Calculated properties

## interstitial Zn near the interface of amorphous SiO2 on amorphous InGaZnO4 (model 2), 0.7 Å into the amorphous SiO2 from interface 1, bonded to 4 O at charge +2, bonded to 4 O at charge 0
HSE06 hybrid DFT results
remark: one site in one model; shallow levels aren't counted; includes a wider rearrangement of the stack
energetically favored charge state with the Fermi level at the top of the valence band of amorphous InGaZnO4: 2 e
stable charge state at the CBM of amorphous InGaZnO4: 0.00 e